1. LaMnAs (100) surface [P4/nmm], 8.0 Å thin film: DFT (PBE) calculated band gap Eg 0.00 eV
2. Ga2Al2SnO8 [C2/m], neutral Al-site vacancy (VAl), periodic cell with 39 atoms: r2SCAN meta-GGA net spin magnetic moment per cell 3 Bohr magnetons, largest local spin magnetic moment μ_spin 0.633 Bohr magnetons
3. Zn2In2Se3S [P4/mmm]: PET-OMat-S (machine-learned potential) average volume per atom 21.9 Å3/atom
4. NaFeAs (100) surface [P4/nmm], 7.7 Å thin film: DFT (PBEsol) (remark: doubtful) surface energy γ 1.15 J/m^2
5. ScAlO3 [R3c]: revPBE me* 3.17 m₀
6. TiMoN2O2 (001) surface [C2/m], 6.3 Å thin film: optB88-vdW VBM depth below vacuum 6.42 eV
7. Mg2CdZn3O6 [P3m1]: HSE06@PBE calculated largest Eg near the Fermi energy 1.952 eV, calculated energy separation between the highest filled and lowest empty states 1.952 eV
8. ordered Zr0.5Ti0.5Si, (100)-oriented film, thickness: approx. 8 Å, indexing: ordered cell, substitution: Hf for outermost Ti: DFT (PBE) work function φ 3.54 eV
9. LiRh2As [Fm-3m]: r2SCAN meta-GGA calculated band gap Eg 0.00 eV
10. AlSb [I-4m2], neutral Al-site vacancy (VAl), 54-atom simulation cell, +1.6% equibiaxial strain parallel to (001): DFT (PBE) (remark: doubtful: the moment doesn't fit the electron count, so bands are partly filled on this k-mesh) net spin magnetic moment per cell 0.748 Bohr magnetons, largest local spin magnetic moment μ_spin 0.051 Bohr magnetons
11. SnSi2 [Imma]: rev-vdW-DF2 (remark: doubtful) mean density of states in a window of roughly ±0.2 eV centred on EF 0.127 states/eV per atom
12. CdAl2Se4 [Fd-3m], As substituting for Se, 12.5% As: DFT (PBEsol) unit-cell edge length a 10.83 angstrom, mean dopant-site bond length (CN = 4) 2.540 angstrom, change in cell volume per atom 0.290 %